DFT results

- hexagonal NbCo3 (space group P6_3mc, No. 186): vdW-DF3-opt2 spin magnetic moment μS on the niobium atom 0.19 μB, spin magnetic moment μS on the cobalt atom 1.35 μB
- xenotime thulium phosphate: r2SCAN (remark: the highest of several in any direction) νLO(Γ) 1192 1/cm
- cubic Mn3Si (trimanganese silicide) (space group Fm-3m, No. 225): BEEF-vdW formation energy from the elements -0.34 eV/atom; vs measured: formation enthalpy = -114 kJ/mol (298 K)
- TlCr5Se8 (space group C2/m): AM05 formation energy from the elements -0.45 eV/atom